formula & space group & case & functional & remark & result \\
\hline
Zr$_{3}$Au$_{2}$Zn$_{4}$ & C2/m & - & DFT (PBEsol) & - & density of states within about 0.2 eV of the Fermi level 0.577 states/eV per atom; shear modulus (Hill average) 56.27 GPa; Young's modulus (Hill average) 147.3 GPa; Poisson's ratio (Hill average) 0.308; longitudinal speed of sound in a polycrystal 4.474 km/s; transverse speed of sound in a polycrystal 2.355 km/s \\
(10$\bar{1}$0) RhCu$_{5}$ surface & R32 & 7.6 Å slab & DFT (PBEsol) & - & density of states within about 0.2 eV of the Fermi level 0.534 states/eV per atom \\
Mg$_{2}$Zn$_{3}$Al$_{2}$ & - & slab cut parallel to the (010) plane, thickness t ≈ 10 Å (ordered-cell indices) & DFT (PBEsol) & - & density of states within about 0.2 eV of the Fermi level 0.427 states/eV per atom \\
(10$\bar{1}$0) MgCuP surface & P$\bar{6}$2m & 10.9 Å slab & BEEF-vdW & - & density of states within about 0.2 eV of the Fermi level 0.090 states/eV per atom \\
(11$\bar{2}$0) Au$_{2}$Sb surface & P6$_{3}$/mmc & 4.2 Å slab & DFT (r2SCAN) & doubtful & density of states within about 0.2 eV of the Fermi level 0.560 states/eV per atom \\
L21 ZrCo$_{2}$Al & - & - & HSE12s & - & density of states within about 0.2 eV of the Fermi level 0.329 states/eV per atom; spin polarisation near the Fermi level -26.14 %; largest spin moment on one atom 1.793 μB \\
(10$\bar{1}$0) Ta$_{2}$Ni$_{3}$Zn surface & P6$_{3}$/mmc & 12.6 Å slab & vdW-DF3-opt1 & - & density of states within about 0.2 eV of the Fermi level 1.109 states/eV per atom \\
Ti$_{3}$TaNb & - & slab cut parallel to the (110) plane, ~10 Å thick, indexed on the ordered crystal's axes, outermost Nb replaced by Sc & DFT (r2SCAN) & - & density of states within about 0.2 eV of the Fermi level 1.475 states/eV per atom \\
(110) Ta$_{4}$WMo surface & P4/mmm & 4.5 Å slab & DFT (PBEsol) & doubtful & density of states within about 0.2 eV of the Fermi level 1.319 states/eV per atom \\
(100) Ti$_{4}$Nb$_{4}$Zn surface & I4/mmm & 4.7 Å slab & BEEF-vdW & - & density of states within about 0.2 eV of the Fermi level 1.360 states/eV per atom \\
BaHfAu$_{2}$Ga$_{2}$ & P$\bar{6}$m2 & - & hybrid DFT (HSE06) & - & density of states within about 0.2 eV of the Fermi level 0.388 states/eV per atom \\
(10$\bar{1}$0) Zr$_{2}$NiP$_{2}$ surface & P6$_{3}$/mmc & 6.5 Å slab & hybrid DFT (HSE06) & doubtful & density of states within about 0.2 eV of the Fermi level 0.316 states/eV per atom \\
(110) NbNiSn surface & F$\bar{4}$3m & 6.3 Å slab & DFT (r2SCAN) & - & density of states within about 0.2 eV of the Fermi level 0.551 states/eV per atom \\
(11$\bar{2}$0) ZrAgAl surface & P$\bar{6}$m2 & 6.7 Å slab & DFT (r2SCAN) & - & density of states within about 0.2 eV of the Fermi level 0.813 states/eV per atom \\
Ni2As & Fm-3m & (111) surface, 6.2 Å film & SOGGA & - & density of states within about 0.2 eV of the Fermi level 0.701 states/eV per atom \\
Co$_{8}$Al & I4/mmm & - & hybrid DFT (HSE06) & - & density of states within about 0.2 eV of the Fermi level 0.374 states/eV per atom; spin polarisation near the Fermi level -40.60 %; largest spin moment on one atom 1.877 μB \\